Simulation summary

Q: What does r2SCAN give for an H atom (neighbours Ga at 1.58 Å (which has 3 O), Ga at 2.02 Å (4 O); nearest O at 2.48 and 2.58 Å) at an O vacancy holding two H (charge +2; as one H on metal and a hydroxyl; the missing O was bonded to 3 Ga; nearest metals Ga at 1.8 Å, Ga at 2.0 Å, Ga at 2.2 Å, Ga at 3.1 Å and Zn at 3.6 Å) in amorphous Ga-Zn-O with Ga:Zn = 5:1 (remark: such values missed their lab check, which had only other elements; a learned potential made the glass)?
A: The quadrupolar coupling C_Q(²H) is 0.083 MHz and the quadrupole asymmetry parameter η is 0.13.

Q: What does r2SCAN give for an H atom (of a hydroxyl; nearest O at 0.967 and 2.35 Å; its O has In at 2.18 Å (which has 6 O), In at 2.19 Å (6 O)) at an O vacancy holding two H (charge +2; as one H on metal and a hydroxyl; the missing O was bonded to 1 Ga and 2 Zn; nearest metals Ga at 1.9 Å, Zn at 2.0 Å, Zn at 2.5 Å, Ga at 3.3 Å and Zn at 3.4 Å) in amorphous In-Ga-Zn oxide (In:Ga:Zn = 1:1:2) (remark: such values missed their lab check, which had only other elements; a learned potential made the glass)?
A: The quadrupolar coupling C_Q(²H) is 0.300 MHz and the quadrupole asymmetry parameter η is 0.03.

Q: What does LAK on r2SCAN geometries give for an H atom (of a hydroxyl; nearest O at 0.970 and 2.68 Å; its O has Zn at 2.00 Å (which has 4 O), Zn at 2.03 Å (4 O), Zn at 2.13 Å (4 O)) at interstitial H (charge -1; as a hydroxyl; nearest metals Zn at 2.3 Å, In at 2.4 Å, Zn at 2.5 Å, Zn at 2.6 Å and In at 3.1 Å) in amorphous In-Zn-O with In:Zn = 1:2 (remark: such values missed their lab check, which had only other elements; a learned potential made the glass; it may ionize in a larger cell; metals trap two of the electrons, and in HSE06 such forms are almost never as stable as charge +1; includes a lasting rearrangement of the glass)?
A: The quadrupolar coupling C_Q(²H) is 0.288 MHz and the quadrupole asymmetry parameter η is 0.04.

Task: estimate the HSE06 on r2SCAN geometries result for an H atom (of a hydroxyl; nearest O at 0.974 and 1.95 Å; its O has Zn at 2.06 Å (which has 5 O), Zn at 2.08 Å (4 O), Ga at 2.09 Å (5 O)) at interstitial H (charge -1; as a hydroxyl; nearest metals Zn at 2.5 Å, Ga at 2.6 Å, Ga at 2.6 Å, Zn at 2.7 Å and Zn at 2.9 Å) in amorphous Ga-Zn-O with Ga:Zn = 1:1 (remark: such values missed their lab check, which had only other elements; a learned potential made the glass; metals trap two of the electrons).
Answer: quadrupolar coupling C_Q(²H) 0.268 MHz and quadrupole asymmetry parameter η 0.06